First-principles data

Sn2SeSO10 [C2]
functional: DFT-r2SCAN
volume: 14 Å³/atom